Calculated properties

With r2SCAN, we obtain for RhCo (P3m1) (remark: not the ground state) a mean density of states in a window of roughly ±0.2 eV centred on EF of 1.071 states/eV per atom, an average Fermi velocity of 3.358 10⁵ m/s, a near-EF spin polarization of -27.07 % and a largest single-site spin moment (m_max) of 2.081 μ_B.
With SCAN, we obtain for ScVSiGe (Pmc21) (-2.4% biaxial strain in the (100) plane) (remark: doubtful) a mean density of states in a window of roughly ±0.2 eV centred on EF of 0.319 states/eV per atom.
Calculations on MoVP2I2 (P-6m2) (at a pressure of 1.5 GPa) with PBEsol yield a mean density of states in a window of roughly ±0.2 eV centred on EF of 1.559 states/eV per atom and a largest single-site spin moment (m_max) of 0.017 μ_B.
Calculations on PtCo2Ni (P3m1) with LDA yield a mean density of states in a window of roughly ±0.2 eV centred on EF of 0.894 states/eV per atom, an average Fermi velocity of 3.519 10⁵ m/s, a near-EF spin polarization of -57.91 % and a largest single-site spin moment (m_max) of 1.723 μ_B.